Calculated properties

Task: estimate the r2SCAN+rVV10 result for the (010) surface of In4AsP3 (space group Pmn21).
Answer: surface energy 0.7 J/m²

Q: What does r2SCAN meta-GGA give for the (130) surface of Sc6C4O (space group C2/m)?
A: The surface energy is 1.6 J/m².

Task: estimate the r2SCAN+rVV10 result for the (0001) surface of intermetallic Zr2Be17 (space group R-3m).
Answer: surface energy 2.8 J/m²

Task: estimate the r2SCAN+rVV10 result for the (001) surface of LiInHfS4 (lithium indium hafnium sulfide) (space group P4122).
Answer: surface energy 0.6 J/m²

Task: estimate the r2SCAN meta-GGA result for the (10-10) surface of wurtzite gallium monoarsenide.
Answer: surface energy 0.6 J/m²
In experiments on GaAs (zinc-blende, F-43m), the surface energy is 0.86 J/m² ((110) face).

Task: estimate the r2SCAN meta-GGA result for the (211) surface of perovskite-type AgTiO2F (remark: perhaps lowered by a distortion).
Answer: surface energy 0.6 J/m²

Q: What does r2SCAN meta-GGA give for the (001) surface of intermetallic MoIrPd (space group P2/m)?
A: The surface energy is 1.4 J/m².

Q: What does r2SCAN meta-GGA give for the (010) surface of Cs3AgCu2Te2S (space group Cmcm)?
A: The surface energy is 0.1 J/m².

Q: What does r2SCAN meta-GGA give for the (011) surface of Y12AuNb3O28 (yttrium gold niobium oxide) (space group P2) (remark: may be polar)?
A: The surface energy is 1.2 J/m².

Task: estimate the r2SCAN meta-GGA result for the (210) surface of intermetallic Co2HfAl (space group Fm-3m).
Answer: surface energy 2.7 J/m²

Task: estimate the r2SCAN meta-GGA result for the (10-10) surface of BiAlTeO6 (space group P-31c).
Answer: surface energy 1.0 J/m²

Task: estimate the r2SCAN+rVV10 result for the (100) surface of MgCd2Se3 (magnesium cadmium selenide) (space group Cmc21).
Answer: surface energy 0.5 J/m²